Simulation summary

formula & theory & result \\
\hline
P6222 NbGe2(10-10) on F-43m AlP(110) & r2SCAN+rVV10 & shortest interatomic distance across the interface 2.39 Å; interfacial dipole shift -0.984 eV \\
ZrTe$_3$(001) (P2$_1$/m)/PbTiO$_3$(100) (P4mm) junction & r2SCAN+rVV10 & shortest interatomic distance across the interface 3.20 Å; interfacial dipole shift -0.456 eV \\
F-43m TiCoSb(100) on R-3 Ba2BiSbO6(01-12), fit 3 & r2SCAN+rVV10 & shortest interatomic distance across the interface 1.83 Å \\
P63/mmc AlTi4N3(0001) on Pca21 ZrO2(100), fit 4 & r2SCAN+rVV10 & shortest interatomic distance across the interface 1.99 Å; interfacial dipole shift 0.961 eV \\
TiC(100) (Fm$\bar{3}$m)/InGaZnO$_4$(11$\bar{2}$0) (R3m) junction & r2SCAN+rVV10 & shortest interatomic distance across the interface 2.00 Å; interfacial dipole shift -0.0657 eV \\
Ag(100) (Fm$\bar{3}$m)/Li$_3$NbO$_4$(100) (I$\bar{4}$3m) junction & r2SCAN+rVV10 & shortest interatomic distance across the interface 2.52 Å; interfacial dipole shift 1.18 eV \\
Er(0001) (P6$_3$/mmc)/Y$_2$Si$_2$O$_7$(010) (C2/m) junction & r2SCAN+rVV10 & shortest interatomic distance across the interface 2.19 Å; interfacial dipole shift 2.05 eV \\
C(110) (Fd$\bar{3}$m)/GaSb(110) (F$\bar{4}$3m) junction & r2SCAN+rVV10 & shortest interatomic distance across the interface 1.98 Å \\
ScAl$_3$(110) (Pm$\bar{3}$m)/Sr$_2$In$_2$O$_5$(100) (Ima2) junction & r2SCAN+rVV10 & shortest interatomic distance across the interface 1.80 Å \\
ZrC(100) (Fm$\bar{3}$m)/HoN(100) (Fm$\bar{3}$m) junction, lattice match 2 & r2SCAN+rVV10 & shortest interatomic distance across the interface 2.53 Å; interfacial dipole shift 0.788 eV \\
Ta(100) (Im$\bar{3}$m)/AgCd$_2$GaS$_4$(100) (Pmn2$_1$) junction & r2SCAN+rVV10 & shortest interatomic distance across the interface 2.43 Å; interfacial dipole shift -1.07 eV \\
P63/mcm Y5Si3(0001) on P3121 AlPO4(0001) & r2SCAN+rVV10 & shortest interatomic distance across the interface 2.22 Å; interfacial dipole shift -1.11 eV \\
Ag$_2$ZnSiS$_4$(010) (Pc)/Si(111) (Fd$\bar{3}$m) junction & r2SCAN+rVV10 & shortest interatomic distance across the interface 2.29 Å \\
Fm-3m Co2FeAl(100) on P4/nmm SmSF(001) & r2SCAN+rVV10 & shortest interatomic distance across the interface 2.26 Å \\
BaSb$_2$O$_6$(10$\bar{1}$1) (P$\bar{3}$1m)/SiO$_2$(10$\bar{1}$0) (P3$_2$21) junction & r2SCAN+rVV10 & shortest interatomic distance across the interface 1.63 Å \\
CoPt(001) (P4/mmm)/NiO(100) (Fm$\bar{3}$m) junction & r2SCAN+rVV10 & shortest interatomic distance across the interface 1.98 Å; interfacial dipole shift 0.595 eV \\
NdMg$_2$(110) (Fd$\bar{3}$m)/SiO$_2$(100) (I$\bar{4}$2d) junction & r2SCAN+rVV10 & shortest interatomic distance across the interface 1.98 Å \\
Ni$_3$P(110) (I$\bar{4}$)/Cu$_2$HgGeS$_4$(110) (I$\bar{4}$2m) junction & r2SCAN+rVV10 & shortest interatomic distance across the interface 2.16 Å; interfacial dipole shift -0.697 eV \\
Ti$_5$Si$_3$(10$\bar{1}$0) (P6$_3$/mcm)/Bi$_4$Ge$_3$O$_{12}$(110) (I$\bar{4}$3d) junction & r2SCAN+rVV10 & shortest interatomic distance across the interface 1.82 Å; interfacial dipole shift -0.473 eV \\
Cu(110) (Fm$\bar{3}$m)/CoGe(001) (C2/m) junction, lattice match 3 & r2SCAN+rVV10 & shortest interatomic distance across the interface 2.27 Å; V$_{CPD}$ 0.636 eV \\
Rh(111) (Fm$\bar{3}$m)/AlO$_2$H(100) (Pnma) junction & r2SCAN+rVV10 & shortest interatomic distance across the interface 2.35 Å; interfacial dipole shift 1.49 eV \\
P21/c MoO2(10-1) on R-3 MgPdF6(01-12) & r2SCAN+rVV10 & shortest interatomic distance across the interface 1.86 Å; interfacial dipole shift -1.70 eV \\
SrGa$_4$(101) (I4/mmm)/SrP(10$\bar{1}$0) (P$\bar{6}$2m) junction & r2SCAN+rVV10 & shortest interatomic distance across the interface 2.38 Å; interfacial dipole shift 1.93 eV \\
Mg(0001) (P6$_3$/mmc)/LiO(0001) (P6$_3$/mmc) junction & r2SCAN+rVV10 & shortest interatomic distance across the interface 1.89 Å; interfacial dipole shift 1.59 eV \\
Cu(100) (Fm$\bar{3}$m)/CaTe(100) (Fm$\bar{3}$m) junction & r2SCAN+rVV10 & shortest interatomic distance across the interface 2.65 Å; interfacial dipole shift 1.38 eV \\
Mo(100) (Im$\bar{3}$m)/Sr$_4$As$_2$O(001) (I4/mmm) junction, lattice match 2 & r2SCAN+rVV10 & shortest interatomic distance across the interface 2.71 Å; interfacial dipole shift 1.74 eV \\
Mo$_2$C(101) (Pbcn)/GaGeTe(0001) (R$\bar{3}$m) junction & r2SCAN+rVV10 & shortest interatomic distance across the interface 2.70 Å; interfacial dipole shift -0.427 eV \\
YRh$_2$(100) (Fd$\bar{3}$m)/CaSnO$_3$(100) (Pnma) junction & r2SCAN+rVV10 & shortest interatomic distance across the interface 2.12 Å; interfacial dipole shift -1.49 eV \\
NbRu(101) (P4/mmm)/Te(10$\bar{1}$0) (P3$_1$21) junction & r2SCAN+rVV10 & shortest interatomic distance across the interface 2.69 Å; interfacial dipole shift -0.198 eV \\
Al(111) (Fm$\bar{3}$m)/TaAs(001) (I4$_1$md) junction, lattice match 3 & r2SCAN+rVV10 & shortest interatomic distance across the interface 2.65 Å; V$_{CPD}$ -0.344 eV \\
Pd(100) (Fm$\bar{3}$m)/ThSiO$_4$(110) (I4$_1$/amd) junction, lattice match 2 & r2SCAN+rVV10 & shortest interatomic distance across the interface 2.08 Å; interfacial dipole shift 0.372 eV \\
Ag(100) (Fm$\bar{3}$m)/BaSe(100) (Fm$\bar{3}$m) junction & r2SCAN+rVV10 & shortest interatomic distance across the interface 3.03 Å; interfacial dipole shift 1.57 eV \\